Computed values

Compound  Space group  Method  Remark  Isotropic aggregate VP [km/s]  Polycrystalline transverse sound velocity [km/s]  Elastic Debye temperature θD [K]  measured
Cu3AgBr4  P-43m  GFN1-xTB (tight binding)  -  3.480  1.355  154.2  -
CsSbO₃  Pm3̄m, no. 221  MACE-MPA-0 (machine-learned potential)  -  5.252  3.233  433.5  -
Al₄BSb₃As₂  Cm, no. 8  SevenNet-0 (machine-learned potential)  -  4.646  2.325  267.3  -
AlGa3SbAs3  R3m  MACE-MPA-0+D3(BJ) (machine-learned potential)  -  4.635  2.471  284.3  -
tin disulfide (SnS₂)  Fd3̄m, no. 227  PBE+D3(BJ)  -  4.278  2.548  293.1  -
Al₃Ga₂AsSb₄  Imm2, no. 44  PBE  -  4.488  2.599  280.1  -
zincblende cadmium telluride  F4̄3m, no. 216  PET-MAD-S 1.6 (machine-learned potential)  -  2.911  1.224  125.7  longitudinal speed of sound 3.35 km/s (zincblende), transverse speed of sound 1.7 km/s (zincblende, 300 K), Debye temperature 163 K (zinc blende, from elastic constants)
GaAl₃H₁₂  R3̄m, no. 166  PBEsol  -  7.131  4.587  661.6  -
zinc-blende GaAs  F-43m  vdW-DF-cx  -  4.825  2.798  322.6  longitudinal speed of sound 5.2 km/s (cubic), transverse speed of sound 3.35 km/s (300 K), Debye temperature 363 K (single crystal, 300 K, calorimetric)
zincblende indium antimonide  F4̄3m, no. 216  PBEsol  doubtful: the k-mesh, or the interpolation on it, may be too coarse  3.257  1.521  156.3  longitudinal speed of sound 3.4 km/s, transverse speed of sound 1.91 km/s (293 K), Debye temperature 205 K
Ga₂Al₆PAs₇  Cm, no. 8  MACE-MPA-0 (machine-learned potential)  -  5.790  3.054  356.9  -
zincblende cadmium sulfide  F4̄3m, no. 216  PET-OMAD-S+D3(BJ) (machine-learned potential)  -  4.141  1.763  205.6  CdS (P63mc): longitudinal speed of sound 4.5 km/s (300 K); CdS (hexagonal, P63mc): Debye temperature 215 K; CdS (hexagonal, class 6mm, P63mc): transverse speed of sound 1800 m/s (piezoelectrically stiffened shear mode v4D)
InGa3Sb4  P-43m  PET-MAD-S 1.6+D3(BJ) (machine-learned potential)  -  3.826  2.144  228.8  -
NaLiS  F-43m  PET-OMAD-S (machine-learned potential)  -  5.784  2.561  320.4  -
In₇AlP₃As₂Sb₃  Pm, no. 6  PET-OMAD-S (machine-learned potential)  -  4.045  2.157  234.5  -
Zr₃HfSe₇S  C2, no. 5  GFN1-xTB (tight binding)  -  3.529  1.981  221.7  -
InN  F-43m  r2SCAN  doubtful  5.487  2.696  360.6  InN (wurtzite, P63mc): Debye temperature 660 K (calorimetric, calorimetry)
In₆SbAs₄P  Cm, no. 8  PBEsol  -  3.986  2.125  230.9  -
cubic cesium cadmium chloride  Pm3̄m, no. 221  RPBE  -  3.512  1.885  198.6  -
clausthalite (lead selenide)  -  PBE  -  3.219  1.833  194.9  longitudinal speed of sound 3200 m/s, or 3.2 km/s (300 K, ultrasonic pulse-echo), transverse speed of sound 1750 m/s (300 K, ultrasonic pulse-echo), Debye temperature 138 K (cubic, single crystal)
fcc silver  -  EAM (force field)  -  3.707  1.688  219.9  longitudinal speed of sound 3650 m/s (298 K), transverse speed of sound 1.59 km/s (293 K, isotropic solid), Debye temperature 215 K (fcc)
GaIn₃Sb₄  P4̄3m, no. 215  SevenNet-l3i5 (machine-learned potential)  -  3.146  1.576  161.1  -
Al₁₂P₉SbAs₂  Cm, no. 8  SevenNet-0 (machine-learned potential)  -  6.742  3.468  414.1  -
SnSiGeO₆  P1, no. 1  r2SCAN  -  3.848  2.228  302.9  -